crystal, space group, system, functional, remark, result
Mn3PtS8 (manganese platinum sulfide), R-3m, -, r²SCAN, -, conduction-band effective mass 0.53 m_e
BaSr2FeO5 (barium strontium iron oxide), Immm, "(010) surface plane, thickness t = 8.8 Å", GGA-PBEsol, -, specific surface energy 1.35 J/m^2
Ba2O (barium oxide), P4/nmm, "(100) surface plane, thickness t = 7.6 Å", HSE, -, theoretical band-gap energy 0.00 eV
Mn2Co3Ge (manganese cobalt germanide), P-3m1, -, GGA-PBEsol, without LO-TO splitting, top zone-centre optical mode 283 cm-1